Simulation summary

With HSE06, we obtain for Li substituting for Zn in Zr2Cu2Zn in P4/mbm (1 in 6) a DOS near E$_F$ (about ±0.4 eV) of 0.661 states/eV per atom.
Calculations on the (0 1 0) facet of Cr1 N3 U2 in Immm, orthorhombic (3.7 Å film) with PBEsol yield a work function of 2.76 eV.
Calculations on the point defect $\mathrm{V_{Pt}}^{0}$ (6-fold site) in B2 Ba1 La1 Pt8 in P6/mmm, hexagonal (36-atom cell, from the pure elements) with r²SCAN yield a formation energy of 0.50 eV.
With PBEsol, we obtain for CsCl-type zirconium cobalt (remark: not the ground state) a DOS near E$_F$ (about ±0.4 eV) of 1.093 states/eV per atom, a spin polarization around the Fermi energy of -2.36 % and a maximum site-projected spin moment of 0.454 Bohr magnetons.
Calculations on ordered Al$_{0.625}$Ga$_{0.375}$P$_{0.5}$As$_{0.5}$ in P1, triclinic with r²SCAN yield a ΔE$_f$ of -0.21 eV per atom.
Calculations on the (100) surface of SrLaSi4 in I-4m2 (6.6 Å film) with HISS+SOC (remark: doubtful: it includes the strain energy of another functional's geometry) yield an E$_{surf}$ of 0.99 J m⁻².
Calculations on the (1 0 0) facet of Cu2 Fe1 Pt1 in I-4m2, tetragonal (7.4 Å film) with PBEsol yield a work function of 4.91 eV.
With PET-OMat-S (machine-learned potential), we obtain for the point defect $\mathrm{Si_{As}}$ in As1 Pt5 Zr1 in P4/mmm, tetragonal (1 in 4) a ΔE$_{sub}$ of -1.55 eV.